DFT results

trigonal Mg2ZnO3 (space group P-3m1, trigonal) was studied in PBEsol, where its enthalpy of formation equals -2.30 eV atom⁻¹.